Calculated properties

BaCeCo₂O₆ (barium cerium cobalt oxide) (space group No. 123) (under an applied pressure of 6 GPa) was studied in PBEsol, where its volume per atom equals 11 Å3/atom. SiO2 (space group I41/amd) (-0.5% uniaxial strain along [100]) was studied in SCAN+rVV10, where its theoretical band gap equals 6.4 eV. In the lab, unstrained SiO2 (amorphous) shows a band gap of 8.9 eV (approximate). Within PET-MAD-S 1.6 (machine-learned potential), Pd₃NiSn₂Sb₆ (palladium nickel tin antimonide) (space group No. 148) (ε_biax = +1.5% in the (101̄0) plane, all other strains zero) is found to have a strain energy of 5.965 meV per atom and a mean in-plane stress (negative in compression) of 2.734 GPa. Within r2SCAN, intermetallic Co₂AlGa₂ (space group No. 164) (lattice parameters set to Co₂AlSi₂ values) is found to have a bulk modulus K of 238 GPa. Within LDA, NbB₁₂ (niobium boride) (space group No. 225) is found to have a theoretical band gap of 0.0 eV. intermetallic BaIrSn (space group No. 129) was studied in HSE06, where its average DOS within approximately ±0.2 eV of the Fermi level equals 0.435 states/eV per atom. Within r2SCAN, ScInAlN₃ (scandium indium aluminum nitride) (space group No. 156) (+1.2% [0001] uniaxial strain) is found to have a ⟨ε_⊥⟩ of -0.372 %. intermetallic GdCoPb₅ (space group No. 123) (under biaxial strain of +1% in the (001) plane) was studied in HISS, where its volume per atom equals 27 Å3/atom.